DFT results

BLYP run on Zr2SbAs3S12 (Pm, monoclinic) finished: m_e* = 0.46 m₀
DFT (PBE) run on GeSi2N4 (Cc), -0.5% uniaxial strain along [010] finished: m_e* = 0.44 m₀
DFT (PBE) run on Cs2NaBiI6 (Fm-3m), -1.5% biaxial strain in the (111) plane (remark: doubtful) finished: m_e* = 0.33 m₀
DFT-LDA run on In2GaAlO6 (P-6m2), +2% biaxial strain in the (11-20) plane finished: m_e* = 0.23 m₀
DFT-LDA run on ZrTiCo2Bi2 (P-4m2, tetragonal) (remark: doubtful) finished: m_e* = 1.94 m₀
non-SCC DFTB+LJ (tight binding) run on 3R-MoS2 (R3m) finished: m_e* = 0.89 m₀ [lab value: MoS2 (P63/mmc): electron mass 0.85 m_e (approximate, electron-doped surface layer, density of order 1e13 cm-2, ARPES)]
TPSS run on Li5PS4Cl2 (Amm2) finished: m_e* = 1.23 m₀
PBEsol+D3 run on Mg2Zn3O5 (R3m) finished: m_e* = 0.23 m₀